According to r2SCAN+rVV10, In(acac)3 adsorbate on a clean Cu(111) slab (0.67 intact molecules per nm²) (remark: partly dissociated, with a bond stretched by over 18%; at best metastable, as a reacted form is lower in r2SCAN+rVV10) has a net Bader charge on the adsorbate of -0.73 e and a work function change on adsorption of -1.39 eV.
According to transition-state theory on optB88-vdW//r2SCAN+rVV10, the reaction O-H* + HfCp(NMe2)3 → O-Hf(C5H5)(NMe2)2* + HNMe2 (HfCp(NMe2)3 = (cyclopentadienyl)tris(dimethylamido)hafnium) at a full inhibitor layer of isopropanol (bound by iPrOH + OH* → C3H7O* + H2O; 5.0 per nm²) on a-HfO2 with a surface OH coverage of 6.7 per nm² (in-plane cell area 1.19 nm², pressure of the gas 10 Pa) (remark: not checked against measurements; a surface atom is drawn up, over an unknown barrier; from a constrained structure, not a true saddle; one patch of a glass that a learned potential made; with estimated vibrations) has a log10 of the rate constant of the reaction from the adsorbed state in s⁻¹ (250 °C) of -53.7.
At the CCSD(T)//ωB97X-D3(BJ) level, the gas-phase dissociative ionization e⁻ + LiMe → Li + CH3⁺ + 2 e⁻ (remark: not checked against measurements) shows a thermochemical threshold energy at 0 K of 11.84 eV.
At the LAK on r2SCAN geometries level, a Ga atom (bonded to 5 O; 2.68 Å from the defect) at an O vacancy (charge +2; the missing O was bonded to 2 Ga and 1 Zn; nearest metals Zn at 2.3 Å, Ga at 2.5 Å, Ga at 2.7 Å, In at 3.3 Å and Ga at 3.8 Å) in underdense amorphous InGaZnO4 of density 5.24 g/cm³ (remark: such values missed their lab check; a learned potential made the glass; includes a lasting rearrangement of the glass) shows a quadrupole coupling C_Q of ⁷¹Ga of 25.0 MHz.
At the r2SCAN ΔSCF on r2SCAN+rVV10 geometries level, a surface Mo atom (bonded to 10 Mo, and to C and Ru of the adsorbate; 0.1 Å above the adsorbate-free surface's top heavy atom; one of 2 alike) beside the adsorbed product of the step Ru(dmbd)(CO)3 → Ru(dmbd)(CO)2* + CO* (dmbd = 2,3-dimethylbutadiene) on clean Mo(110) surface (adsorption density 0.89 nm⁻²) (remark: its lab check passed, but had no case like this; the product may have lower forms) shows a core-level Mo 3d5/2 binding energy (from the Fermi level, calibrated to one measured line) of 227.89 eV, a core-level Mo 3d5/2 binding-energy shift (relative to the substrate's own line) of 0.00 eV, an initial-state part of the Mo 3d5/2 shift (relative to the substrate's own line) of 0.07 eV and a final-state (screening) part of the Mo 3d5/2 shift (relative to the substrate's own line) of -0.07 eV.
According to r²SCAN, substitutional C on the As site at the Ga-core 90° Shockley partial in GaAs (#216) (Burgers vector 1/6⟨112⟩, line along ⟨110⟩, glide plane (111), core structure: glide set, with the double-period reconstruction, one defect per 16.0 Å of line) (remark: this method missed its lab check in Si; the core shifts or is rebuilt, so it depends on the defects' spacing; includes the potential of a charged line, which depends on the cell) has a binding energy to the dislocation (positive if they attract, Fermi level 0.21 eV above the valence band) of 0.83 eV and a binding energy to the dislocation (positive if they attract, Fermi level 0.82 eV above the valence band) of 0.00 eV.
According to r2SCAN+rVV10//rev-vdW-DF2, the dissociation of adsorbed NH into adsorbed H and N on Al/Ir-terminated IrAl(110) (remark: not checked against measurements) has a reaction energy (each species adsorbed separately) of 0.35 eV.
At the r²SCAN level, an additional H atom in a-Ti60Ni40 (in one cell, at the highest saddle of the easiest endless path, with nearby atoms Ni 1.63, Ni 1.65, Ti 1.93, Ti 2.22, Ti 2.32 Å away) (remark: a learned potential made the glass) shows a Bader charge of H of -0.51 e, a rough partial volume of H of 3.4 Å³, a change in the cell's magnetic moment on adding H of 0.34 μB and a largest displacement of a host atom (one of Ti) of 0.16 Å.
According to r2SCAN molecular dynamics, the recoil ejection of F from the surface of Cl-passivated Si(100)-2×1 (one Cl on every dimer atom) after Cl-to-F exchange at an areal density of 0.8 nm⁻² (T = 0 K, cell area A = 1.18 nm², E_recoil = 6.88 eV, outward and ⊥ surface, F bound to 1 surface Si, height −0.44 Å relative to the topmost atom, single trajectory) has a greatest force pulling the F back of 4.16 eV/Å, a rise of the F at the greatest force of 0.45 Å, an angle of its flight from the normal (as the F comes clear) of 18 degrees, a kinetic energy of its lateral motion (as the F comes clear) of 0.07 eV, a kinetic energy of the slab (as the F comes clear) of 0.34 eV and a largest displacement in the slab (as the F comes clear) of 0.47 Å.
According to RPBE, Al vacancy in Al2Y (Fd-3m) (remark: the same calculation in r2SCAN missed its lab check on diffusion in compounds) has a migration barrier of 0.79 eV and an activation energy of diffusion, formation plus migration (stoichiometric crystal at 300 °C) of 2.32 eV.
According to optB88-vdW//rev-vdW-DF2, Al(iPr-amd)Cl adsorbed on Al/Co-terminated CoAl(110) (iPr-amd: N,N'-diisopropylacetamidinate) (remark: the same calculation in rev-vdW-DF2 missed its lab check; the program warned about an electronic state) has a formation energy (against Al(s), CH4(g), NH3(g), HCl(g) and H2(g)) of 1.88 eV.
According to LAK, interstitial O in a Ti3AlC(001)/m-HfO2(001)/Ti3AlC(001) stack (2.1 angstrom from the electrode's outer atomic plane at interface no. 2, 7.5×10¹³ per square centimetre) (remark: one site in one model; includes a wider rearrangement of the stack; far spins add noise; not checked against measurements) has a formation energy at the electrode's Fermi level (against O2 molecules) of -5.24 eV.
At the r2SCAN+rVV10//rev-vdW-DF2 level, (CH3)3CN(a) → CH3C(CH2)(CH3)N(a) + H(a) on the Si-terminated (110) face of Mo3Si (remark: the same calculation in rev-vdW-DF2 missed its lab check) shows an activation barrier from the adsorbed reactant of 1.39 eV.
At the HSE06 ΔSCF on r2SCAN+rVV10 geometries level, a surface F atom (bonded to Al, and to Al of the adsorbate; 0.4 Å above the adsorbate-free surface's top heavy atom) beside intact adsorbed AlCl3 on a-Al2O3 (7.2 F/nm²) (adsorption density 0.90 nm⁻²) (remark: its lab check passed, but had no case like this; one small patch, and a learned potential made the glass; the surface is metastable, as it has a lower form; a bond of the surface opens) shows a core-level F 1s binding energy (from the vacuum level of the adsorbate-free surface, calibrated to one measured line) of 693.78 eV.
According to r²SCAN, V_OH defect (one H inside an O vacancy) in a-In-Ga-Zn-O with In:Ga:Zn = 3:1:2 (charge state -1, H bonded to In (1.77 Å), closest O 2.59 Å away from H) (remark: a learned potential made the glass; this method's wavenumbers just missed their lab check) has a highest harmonic wavenumber of H of 1657 cm-1 and a Bader charge of H of -0.43 e.
According to PBE0-D3(BJ)/SMD//B3LYP-D4 with 12 explicit outer waters, the reaction [Sb(OH)6]⁻ + H2O2 ⇌ [Sb(HO2)(OH)5]⁻ + H2O in aqueous solution (ligand, in any protonation state: peroxide) (remark: not checked against measurements, and ωB97M-V/SMD's mean absolute error on binding constants is 1.8 log units) has a log10 of the equilibrium constant at 25 °C of 2.4.
According to ωB97M(2)//PBE0-D3(BJ), the gas-phase reaction AlH2(NMe2) → AlH2 + NMe2 (remark: not checked against measurements) has a bond dissociation enthalpy at 298 K of 406.6 kJ/mol.
According to PBEsol on rescaled r2SCAN geometries, a freestanding 0.69 nm (111) film of Al (#225) (slab of 3 atomic layers, ordered O adlayer (7.3 atoms/nm²) on the top surface) has a density of states at the Fermi level (per atom of the conductor) of 0.389 states/(eV atom).
According to optB88-vdW//rev-vdW-DF2, Ru(10-15) with adsorbed C2H6 (remark: the same calculation in rev-vdW-DF2 missed its lab check on binding energies) has a harmonic free energy of adsorption at 10 Pa (200 °C) of 0.52 eV, a harmonic free energy of adsorption at 10 Pa (300 °C) of 0.72 eV and a harmonic free energy of adsorption at 10 Pa (400 °C) of 0.93 eV.
According to PBEsol on HSE06 geometries, substitutional germanium on the silicon site (GeSi) in alpha-quartz SiO2 (charge -1, spin 1/2, about C1 symmetry, nucleus: Ge with 4 O at 1.80 to 1.92 Å, part of the defect and with the most spin) (remark: a lower, rearranged state exists; the isotropic part lacks core polarization) has an isotropic ⁷³Ge hyperfine coupling a of -724 MHz and an axial ⁷³Ge hyperfine coupling b (A∥ = a + 2b) of -9.74 MHz.
According to LC-ωPBE-D3(BJ)/SMD//B3LYP-D4, the aqueous cleavage of the Si-Si bond of Si(OH)3-SiH3 (a cluster model of silicon) by HF2⁻ (2 further explicit waters, etchant at 1 mol/L, associative path) (remark: this method missed its lab check; the change with temperature is unreliable) has a log10 of the Eyring rate per bond in s⁻¹ (80 °C, 1 mol/L of etchant) of 0.7.
According to ωB97M-V/C-PCM//B3LYP-D4, the breaking of the Si-O bond in SiF3-OB(OH)3⁻ (a model cluster for borosilicate glass) by OH⁻ in aqueous solution (3 added explicit waters, c(etchant) = 1 mol/L, along the associative path) (remark: this method missed its lab check; continuum solvation is poor at so high a charge) has a Gibbs energy barrier at 25 °C (largest rise from the reactants or any minimum reached first) of 61.5 kJ/mol and a log10 of the Eyring rate per bond in s⁻¹ (25 °C, 1 mol/L of etchant) of 2.0.
At the HSE06 ΔSCF on r2SCAN+rVV10 geometries level, an O atom (bonded to H and O, and to Al of the surface) of intact adsorbed H2O2 on bare AlN(10-10) (coverage 1.08 per nm²) (remark: its lab check passed, but had no case like this; at best metastable, as a reacted form is lower; less sure, as electrons probably drifted into a level that the hole pulls down) shows a core-level O 1s binding energy (from the vacuum level of the adsorbate-free surface, calibrated to one measured line) of 539.95 eV.
According to r²SCAN, interstitial vanadium diffusion in diamond-cubic Ge (#227) (path: the lowest for long-range travel, charge +1) (remark: this method missed its lab check) has a migration volume (positive if pressure raises the barrier) of 8.9 Å³, a slope of the migration barrier with tensile biaxial strain in the (001) plane (minimum over orientations) of -53 meV/%, a slope of the migration barrier with tensile biaxial strain in the (001) plane (maximum over orientations) of -51 meV/%, a slope of the migration barrier with tensile strain under uniaxial stress along [110] (minimum over orientations) of -36 meV/% and a slope of the migration barrier with tensile strain under uniaxial stress along [110] (maximum over orientations) of -16 meV/%.